Computed values

In₃AlGa₂Se₆, ultrathin sheet by SevenNet-0 (machine-learned potential) (remark: doubtful: the cell and its end members may not have kept one structure) => mixing enthalpy ΔH_mix with respect to InGaSe₂ and InAlSe₂ in the same 2D structure -2.492 meV atom⁻¹